Crystal	Space group	Case	measured	Functional	Remark	Result
RbLaZn2Sb2O	P4/nmm	-	-	r2SCAN+rVV10	-	net magnetization 0.00 μB per atom
LiSbTe2 (10-17) surface	R-3m	-	-	r2SCAN+rVV10	-	surface energy γ 0.38 J/m²
Ca12Al14O33 (211) surface	I-4	-	-	r²SCAN	-	surface energy γ 1.16 J/m²
NbMo3B5	Cmcm	-	-	revTPSS	-	ΔEf -0.66 eV per atom
LaPd3Si (201) surface	P4/nmm	-	-	r²SCAN	-	surface energy γ 1.16 J/m²
CaSi4O9	P21	-	-	HSE	-	computed band gap 6.62 eV
Mo3NH3 (0001) surface	R-3m	-	-	RPBE	-	E_ads(H) from RPBE -0.96 eV; E_ads of OH (RPBE) 0.96 eV; RPBE adsorption energy difference ΔE_H − ΔE_OH -1.92 eV
K5InMo4O16	C2/c	-	-	r²SCAN	-	computed band gap 3.99 eV
CaPbMgWO6	P2_1	-	-	r2SCAN+rVV10	-	computed band gap 2.92 eV
InReO4	C2/c	-	-	r²SCAN	-	net magnetization 0.00 μB per atom
HfFeCo (112) surface	Imma	-	-	r²SCAN	-	surface energy γ 2.60 J/m²
HgXe35	P-6m2	(21-31) surface	-	r2SCAN+rVV10	-	surface energy γ 0.07 J/m²
Mn8WSi15O40	P-1	-	-	r2SCAN+U	-	shear modulus μ 82 GPa; modulus of elasticity 208 GPa
Li7Zn2P	R3m	-	-	GGA-PBEsol	-	calculated density 2.48 g/cm^3; ΔE vs. competing phases 40 meV per atom; N(EF) 0.28 per eV per atom
MoO3	P2_13	-	-	r²SCAN	-	shear modulus μ 36 GPa; modulus of elasticity 75 GPa
UZr23CO23N16	Pm	-	-	r2SCANh	-	V/N 14.3 A^3/atom
RaHfS3	I4/mcm	-	-	r2SCAN+rVV10	-	ΔEf -2.14 eV per atom
Mg9(CN2)7(OH)2F2	P-3m1	-	-	r2SCAN+rVV10	-	V/N 10.7 A^3/atom
Pd5Pb3	Pmma	neutral palladium monovacancy, palladium chemical potential at its upper limit	-	r²SCAN	-	formation energy E_f 0.05 eV
Ni2CrTh4N7	Immm	-	-	r2SCAN+rVV10	-	ΔEf -1.39 eV per atom
K4Zn3H2F8 (001) surface	I4/mmm	-	-	r²SCAN	-	surface energy γ 0.12 J/m²
SiO2	Ia-3d	-	SiO2 (amorphous): Young's modulus = 72.4 GPa (fiber); SiO2 (amorphous, fused quartz): shear modulus = 31 GPa (293 K)	r²SCAN	-	shear modulus μ 35 GPa; modulus of elasticity 94 GPa
HgCdIn6Ge6Sb2O28	C2/m	oxygen monovacancy	-	a hydrogen-like model (on r2SCAN's band mass)	a hydrogen-like estimate	HSE06-calculated depth of the deepest anion vacancy defect level, measured from the nearer of the VBM and CBM 0.01 eV; HSE06 donor charge transition level below the conduction band minimum 0.00 eV
K2HgO2	I4/mmm	-	-	r²SCAN	-	computed minimum direct band gap 2.70 eV; computed Eg (with SOC) 2.40 eV
Si5B11C5P11	Pmm2	-	-	r2SCAN+rVV10	-	calculated density 3.06 g/cm^3; ΔE vs. competing phases 47 meV per atom; E_coh per atom 5.74 eV per atom
CuMg5O6	C2/m	-	-	HSE	-	highest magnetic moment on any atom 0.76 μ_B; saturation magnetisation μ_0M_s 0.00 T; E(lowest non-FM order) − E(FM) -2 meV per magnetic atom
Zn13TiO14	P1	-	-	r²SCAN	-	ΔEf -1.69 eV per atom
Re2GaAlSi2 (001) surface	Pmma	-	-	r²SCAN	-	surface energy γ 2.05 J/m²
BaZr2TaC2N2	R-3m	-	-	r²SCAN	-	bulk modulus K 201 GPa
Sc10C3O8	R-3m	-	-	r²SCAN	-	shear modulus μ 100 GPa; modulus of elasticity 249 GPa
Bi2Mg8O11	P-1	-	-	r2SCAN+U	-	shear modulus μ 75 GPa; modulus of elasticity 179 GPa
MnSiAsSe	I4/m	-	-	r²SCAN	-	ΔEf -0.27 eV per atom